Crystal & Case & Theory & Remark & Segregation energy from a substitutional site in bulk NiAl (negative if bound) (most stable site) [eV] \\
\hline
substitutional Si on the Al sublattice at the NiAl(110)/N-terminated wurtzite AlN(000-1) coincidence interface & Γ = 1/0.93 atoms/nm², 8:11 interface supercell, twisted by 12.4°, AlN lattice strained 3.7% and -2.7% & RPBE & not checked against measurements; an idealized interface, with no sites tried inside the AlN & -0.35 \\